## gaseous SiCl2(OSiMe3), name: dichloro(trimethylsiloxo)silicon
binary-encounter-Bethe (BEB) theory on G0W0 levels//ωB97X-D3(BJ) results
remark: not checked against measurements
total electron ionization cross section at 70 eV: 23.8 Å²
total electron ionization cross section at 100 eV: 22.9 Å²
total electron ionization cross section at 200 eV: 17.8 Å²
total electron ionization cross section at 500 eV: 10.3 Å²
total electron ionization cross section at 1000 eV: 6.18 Å²

## tetragonal ZrO2, Ti_{Zr}
HSE06 hybrid DFT results
remark: this charge state isn't settled
minimum Ti–O interatomic distance in charge state -3: 2.11 Å
displacement of Ti from the lattice site in charge state -3: 0.26 Å

## beta-Si3N4 (P63/m), O on N's site next to interstitial H, on the N site with 3 Si neighbours at a mean 1.74 Å, net spin 0 μB at charge -2 and 1 μB at charge -3, in a metastable form at charge -2
HSE06 hybrid DFT results
remark: it has rearranged away from the named sites; one charge is never the lowest (negative U); the pair isn't bound at some charges; such values missed their lab check
Franck–Condon relaxation energy in charge state -2 after a vertical transition from charge state -3: 1.28 eV
Huang–Rhys factor S for relaxation in charge state -2 from the geometry of charge state -3: 27
effective phonon energy at charge -2, -2/-3 configuration coordinate: 42 meV
effective phonon energy at charge -3, -2/-3 configuration coordinate: 40 meV
emission FWHM at 0 K for hole capture in charge state -3: 0.58 eV

## H2(ad) → 2 H(ad) on Mo(110) (EtCp precoverage: 2.3 nm⁻²), in-plane cell area 1.75 nm²
harmonic transition-state theory on rev-vdW-DF2 results
remark: this method missed its lab check on clean surfaces' barriers; the saddle has no imaginary mode on a rigid slab; the saddle is mainly another motion than the bond's breaking
log₁₀(k_−1/s⁻¹), reverse step, per site with θ = 1 for each reacting adsorbate, T = 300 °C: 1.8
log10 γ (reaction probability per gas-phase collision with the surface, no blocking by the layer, 300 °C): -1.0